First-principles data

[r2SCAN ΔSCF on r2SCAN+rVV10 geometries] bare Ru(0001), surface Ru atom (bonded to H and 9 Ru; level with the adsorbate-free surface's top heavy atom; one of 3 alike) beside reacted W(NtBu)2(NMe2)2 (split into C10H24N3W (on Ru) and C2H6N (on Ru)), coverage 0.63 per nm² (remark: its lab check passed, but had no case like this; other products may be lower): Ru 3d5/2 binding energy (referenced to the Fermi level, calibrated to one measured line) = 279.64 eV, Ru 3d5/2 chemical shift referenced to the substrate's own Ru 3d5/2 line = -0.35 eV, initial-state component of the Ru 3d5/2 binding energy shift with respect to the substrate line = -0.30 eV, Ru 3d5/2 XPS shift due to final-state effects, measured from the substrate's own peak = -0.05 eV